Simulation summary

We ran DFT (PBEsol) on a (010)-oriented Zn3HgS4 surface (Cm) (7.7 Å film) and found that its average nearest-neighbor distance is 2.296 Å, its film thickness t from the outermost nuclear positions is 6.473 Å and its minimum interatomic distance is 2.238 Å.
When a (110)-oriented AlInN2 surface (I-42d) (9.9 Å film) is calculated with DFT (LDA), the average nearest-neighbor distance is 1.906 Å, the film thickness t from the outermost nuclear positions is 8.553 Å and the minimum interatomic distance is 1.786 Å.
When a (001)-oriented AlWTi surface (Fmm2) (20.9 Å film) is calculated with DFT (PBEsol), the average nearest-neighbor distance is 2.660 Å, the film thickness t from the outermost nuclear positions is 19.08 Å and the minimum interatomic distance is 2.499 Å.
We ran DFT (PBEsol) on a (110)-oriented NbTiC2 surface (P4/mmm) (4.4 Å film) and found that its average nearest-neighbor distance is 2.127 Å, its film thickness t from the outermost nuclear positions is 2.246 Å and its minimum interatomic distance is 2.126 Å.
We ran DFT (PBE) on a (100)-oriented NiPtSi2 surface (Pmn2_1) (5.3 Å film) and found that its average nearest-neighbor distance is 2.306 Å, its film thickness t from the outermost nuclear positions is 3.399 Å and its minimum interatomic distance is 2.250 Å.
When the (11-20) surface of Ge3C (P3m1) (5.5 Å film) is calculated with DFT (PBE), the average nearest-neighbor distance is 2.050 Å, the film thickness t from the outermost nuclear positions is 4.806 Å and the minimum interatomic distance is 1.558 Å.
We ran rev-vdW-DF2 on a two-dimensional crystal of SnGeSe2 (P2_1/m) (2 layers) and found that its average nearest-neighbor distance is 2.644 Å, its out-of-plane distance between the outermost atoms is 19.79 Å and its mean interlayer distance is 11.33 Å.
We ran PBE+D3(BJ) on a two-dimensional crystal of MoWS4 (C2/m) (4 layers) and found that its average nearest-neighbor distance is 2.403 Å, its out-of-plane distance between the outermost atoms is 21.45 Å and its mean interlayer distance is 6.103 Å.
We ran DFT (PBE) on a (10-10)-oriented Al5W surface (P6_322) (4.3 Å film) and found that its average nearest-neighbor distance is 2.636 Å, its film thickness t from the outermost nuclear positions is 3.088 Å and its minimum interatomic distance is 2.603 Å.
We ran DFT (PBEsol) on the (101) facet of NiS (nickel sulphide) (P4_2/mmc) (8.5 Å film) and found that its average nearest-neighbor distance is 2.120 Å, its film thickness t from the outermost nuclear positions is 6.855 Å and its minimum interatomic distance is 2.081 Å.
When the (100) surface of Co2NiSi6 (I4/mmm) (3.8 Å film) is calculated with DFT (PBEsol), the average nearest-neighbor distance is 2.277 Å, the film thickness t from the outermost nuclear positions is 2.062 Å and the minimum interatomic distance is 2.258 Å.
We ran DFT (PBEsol) on a (010)-oriented MoSi2C3 surface (Imm2) (9.6 Å film) and found that its average nearest-neighbor distance is 1.845 Å, its film thickness t from the outermost nuclear positions is 8.106 Å and its minimum interatomic distance is 1.772 Å.